Computed values

A (01-12)-oriented surface of CaHgO2 [R-3m, No. 166] was studied in r2SCAN+rVV10, where its semilocal ionisation energy equals 5.57 eV and its semilocal electron affinity equals 2.76 eV.